Calculated properties

a-SiO2 functionalized with OH at 4.1 groups/nm², surface O atom (bonded to Si, and to Si of the adsorbate; 0.4 Å below the adsorbate-free surface's top heavy atom) beside the adsorbed product of the step O-SiH2(NEt2)* → O-SiH2(NHEt)* + CH2=CH2 (earlier: SiH2(NEt2)2 binds at O-H and loses NEt2 as HNEt2), adsorbed at a surface density of 0.69 × 10¹⁴ per cm² by r²SCAN+rVV10 (remark: one small patch, and a learned potential made the glass; the surface is metastable, as it has a lower form; the product may have lower forms) => bond length O-Si 1.61 Å, bond length O-Si (to the adsorbate) 1.63 Å